Formula, Space group, Functional, Result
La6Tl4AlGa, C2/m, r2SCAN meta-GGA, average distance d_avg from Ga to the 8 nearest atoms 3.348 Å; average distance d_avg from Al to the 8 nearest atoms 3.398 Å
La3Y3Zn3Al2Ga, Imm2, r2SCAN meta-GGA, average distance d_avg from Ga to the 8 nearest atoms 3.178 Å